Simulation summary

PBE0@PBE predicts that Mg2CdZnO4 (space group P3m1) (+6.75% shear strain between [1-100] and [0001]) has a calculated E_g (direct) of 3.121 eV.

DFT (r2SCAN) predicts that TaNbAsP (space group Pmm2) has a unit-cell parameter a of 3.384 Å, a b-axis lattice constant of 3.394 Å, a c lattice constant of 11.60 Å, a volumetric mass density of 9.467 g/cm³, a mean nearest-neighbour (NN) spacing of 2.562 Å and a shortest As–neighbor distance in the first coordination shell of 2.598 Å.

RPBE gives simple cubic Sb (remark: doubtful) a near-Fermi-level density of states (DOS, window half-width ≈ 0.2 eV) of 0.526 states/eV per atom and an energy relative to the R-3m phase of 80.28 meV/atom.

GW (G₀W₀@PBEsol) gives Li2SnN2 (space group P-3m1) (applied [0001]–[1-100] shear of +3.38%) a calculated E_g (direct) of 3.179 eV.